Formula & System & Method & Remark & IR band intensity per simulation cell (electric field along the surface normal) [km/mol] \\
\hline
a-SiO2 (4.1 OH/nm²) & band of the O-H stretch of hydrogen-bonded OH bonded to Si (the lower in wavenumber of 2 such; one mode per cell) at the reacting site before the step O-H* + SiMe3(NEt2) → O-SiMe2(NEt2)* + CH4, slab model with a cell area of 1.5 nm² & rev-vdW-DF2 & not checked against measurements; one small patch, and a learned potential made the glass & 0.0 \\